Formula	Space group	Theory	Result
iron germanide	C2/m, monoclinic	DFT (r2SCAN)	44 component of the elastic stiffness tensor in Voigt notation 61.4 GPa; 55 component of the elastic stiffness tensor in Voigt notation 65.2 GPa; 66 component of the elastic stiffness tensor in Voigt notation 59.8 GPa; 15 component of the elastic stiffness tensor in Voigt notation 1.1 GPa; 25 component of the elastic stiffness tensor in Voigt notation 24.5 GPa; 35 component of the elastic stiffness tensor in Voigt notation -9.9 GPa
BaMnGe	P4/nmm	DFT (r2SCAN)	11 component of the elastic stiffness tensor in Voigt notation 87.5 GPa; 12 component of the elastic stiffness tensor in Voigt notation 5.0 GPa; 13 component of the elastic stiffness tensor in Voigt notation 19.6 GPa; 33 component of the elastic stiffness tensor in Voigt notation 32.2 GPa; 44 component of the elastic stiffness tensor in Voigt notation 19.9 GPa; 66 component of the elastic stiffness tensor in Voigt notation 36.2 GPa